Calculated properties

Q: What does HSE06 (partly with r²SCAN force constants) + T-matrix and Boltzmann transport give for Cr on Zn's site in ZnInGaO4 (R3m) (ordered model, charge +2, 2 unpaired electrons, no free-carrier scattering, 1e20 defects/cm³) (remark: the same calculation in r2SCAN missed its lab check on dopants that give free carriers; the defect's scattering is probably a little low; leaves out scattering by the defect's spin or reorientation; the real, disordered material conducts heat much less well)?
A: The lattice thermal conductivity at 300 K (perpendicular to c) is 23.5 W/(m K) and the lattice thermal conductivity at 300 K (along c) is 16.7 W/(m K).

Task: estimate the r²SCAN + T-matrix and Boltzmann transport result for the point defect N_{O} in monoclinic gallium(III) oxide (orientation-averaged, 1 × 10²⁶ m⁻³ uncharged defects, 1 unpaired electron each, on triply coordinated O sites with two tetrahedral Ga neighbors) (remark: this method missed its lab check; leaves out scattering by the defect's spin or reorientation).
Answer: lattice thermal conductivity at 300 K (with only the defect's mass change) 18.7 W/(m K) and lattice thermal conductivity at 300 K (with only the defect's force-constant change) 18.3 W/(m K)